[r²SCAN+rVV10] rhombohedral SrCS₃ (R3c, no. 161): ΔHf = -0.79 eV atom⁻¹
[HSE06] K5AgBi2 (R-3m): calculated E_gap = 0.78 eV
[r2SCAN] cubic Pb₃CaF₈ (Pm3̄m, no. 221): theoretical density = 6.91 g/cm³, energy above the convex hull of competing phases = 14 meV atom⁻¹, atomization energy per atom = 4.43 eV atom⁻¹
[r2SCAN] tetragonal GaInCdSe₄ (I4̄, no. 82): theoretical density = 5.30 g/cm³, atomization energy per atom = 3.08 eV atom⁻¹
[r²SCAN+rVV10] monoclinic IrBr₃ (C2/m, no. 12): total magnetic moment per atom = 0.00 Bohr magnetons per atom
[r²SCAN+rVV10] tetragonal SnThAs (P4/nmm, no. 129): ΔHf = -1.03 eV atom⁻¹
[PBEsol, for the best-conducting or the mean polarisation] cubic Pd₂MgCa (Fm3̄m, no. 225), wavelength: 633, thickness: 10 (remark: above a zero of ε1 at 4.12 eV that is too damped to count): lowest plasmon energy for the most conductive or the average polarisation = 10.67 eV
[Boltzmann equation in r²SCAN] rhombohedral BeLiNaF₄ (R3̄, no. 148), temperature: 300: average relative linewidth ⟨Γ/ω⟩ at 300 K from the r2SCAN phonon Boltzmann equation = 8.3 %